aluminum (Fm-3m), Re on Al's site at the 1/2⟨110⟩ 60° dislocation, b = 1/2⟨110⟩, line direction ⟨110⟩, slip plane (111), defect spacing of 8.5 Å along the line | RPBE on PBEsol geometries (remark: the same calculation in r2SCAN missed its lab check) | segregation energy to the dislocation, sign chosen so that positive means attraction 0.14 eV
GaN (P63mc), Cd on Ga's site at the threading edge (a-type) dislocation, Burgers vector 1/3⟨11-20⟩, line along [0001], glide plane (1-100), core structure: 8 ring, one defect per 10.4 Å of line | dielectric-dependent r2SCAN hybrid on r2SCAN geometries (remark: the same calculation in r2SCAN missed its lab check in Si; the clean core has a lower form, which was corrected for) | segregation energy to the dislocation for charge state -1, sign chosen so that positive means attraction 2.08 eV
silicon carbide (P6_3mc), Nb on Si's site at the Si core of the Frank partial of vacancy type, polytype 4H, Burgers vector b = 1/4[0001], line sense ⟨11-20⟩, fault lying in (0001), best core structure located, defects 12.3 Å apart along the core | HSE06 on r2SCAN geometries (remark: the same calculation in r2SCAN missed its lab check in Si) | Eb to the dislocation (Eb > 0 attractive), EF − E_VBM = 0.59 eV 1.28 eV | Eb to the dislocation (Eb > 0 attractive), EF − E_VBM = 2.27 eV 1.82 eV
copper (Fm-3m), interstitial He at the 1/2⟨110⟩ 60° dislocation, b = 1/2⟨110⟩, line direction ⟨110⟩, slip plane (111), defect spacing of 7.6 Å along the line | PBEsol (remark: the same calculation in r2SCAN missed its lab check) | segregation energy to the dislocation, sign chosen so that positive means attraction 0.90 eV
gallium phosphide (F-43m), Si on Ga's site at the P core of the perfect 60° dislocation, Burgers vector 1/2⟨110⟩, line along ⟨110⟩, glide plane (111), core structure: glide set, with a 5/7 ring and a single period, one defect per 15.4 Å of line | HSE06 on r2SCAN geometries (remark: the same calculation in r2SCAN missed its lab check in Si; includes the potential of a charged line, which depends on the cell) | Eb to the dislocation (Eb > 0 attractive), EF − E_VBM = 0.68 eV 0.64 eV | Eb to the dislocation (Eb > 0 attractive), EF − E_VBM = 1.51 eV 0.64 eV
gallium arsenide (F-43m), interstitial Ni at the Ga core of the 90° Shockley partial, Burgers vector 1/6⟨112⟩, line along ⟨110⟩, glide plane (111), core structure: glide set, with the double-period reconstruction, one defect per 16.0 Å of line | r2SCAN (remark: this method missed its lab check in Si; includes the potential of a charged line, which depends on the cell) | Eb to the dislocation (Eb > 0 attractive), EF − E_VBM = 0.21 eV 1.47 eV | Eb to the dislocation (Eb > 0 attractive), EF − E_VBM = 0.82 eV 0.63 eV
molybdenum (Im-3m), Sn on Mo's site at the ⟨100⟩ edge dislocation, slip vector ⟨100⟩ on (011), line sense along ⟨011⟩, one defect per 8.9 Å of dislocation length | RPBE on PBEsol geometries (remark: the same calculation in r2SCAN missed its lab check in other metals) | segregation energy to the dislocation, sign chosen so that positive means attraction 1.41 eV
Ta (Im-3m), Al on Ta's site at the 1/2⟨111⟩ screw dislocation, Burgers vector 1/2⟨111⟩, line along ⟨111⟩, one defect per 8.5 Å of line | r2SCAN on PBEsol geometries (remark: this method missed its lab check) | segregation energy to the dislocation, sign chosen so that positive means attraction 0.27 eV
W (Im-3m), Bi on W's site at the ⟨100⟩ edge dislocation, Burgers vector ⟨100⟩, line along ⟨011⟩, glide plane (011), one defect per 8.9 Å of line | PBEsol (remark: the same calculation in r2SCAN missed its lab check) | segregation energy to the dislocation, sign chosen so that positive means attraction 3.21 eV
silicon (Fd-3m), interstitial Ta at the Frank partial of vacancy type, Burgers vector 1/3⟨111⟩, line along ⟨110⟩, fault plane (111), core structure: 5/7 ring, with every atom fourfold, one defect per 15.4 Å of line | HSE06 on r2SCAN geometries (remark: the same calculation in r2SCAN missed its lab check) | segregation energy to the dislocation for charge state 0, sign chosen so that positive means attraction 1.73 eV | segregation energy to the dislocation for charge state +1, sign chosen so that positive means attraction 1.70 eV | segregation energy to the dislocation for charge state -1, sign chosen so that positive means attraction 2.10 eV
boron arsenide (F-43m), O on As's site at the B core of the 90° Shockley partial, Burgers vector 1/6⟨112⟩, line along ⟨110⟩, glide plane (111), core structure: glide set, with the double-period reconstruction, one defect per 13.5 Å of line | r2SCAN (remark: this method missed its lab check in Si; the clean dislocation would itself be charged; includes the potential of a charged line, which depends on the cell) | dislocation binding energy with the Fermi level at the middle of the band gap, positive if attractive, defect charge 0 in the bulk and +1 at the dislocation core 1.88 eV
zinc telluride (F-43m), interstitial Na at the perfect screw dislocation, Burgers vector 1/2⟨110⟩, line along ⟨110⟩, lowest-energy core found, one defect per 17.3 Å of dislocation line | HSE06 on r2SCAN geometries (remark: the same calculation in r2SCAN missed its lab check in Si; the core shifts or is rebuilt, so it depends on the defects' spacing) | Eb to the dislocation (Eb > 0 attractive), EF − E_VBM = 0.13 eV 1.12 eV | Eb to the dislocation (Eb > 0 attractive), EF − E_VBM = 1.84 eV 1.40 eV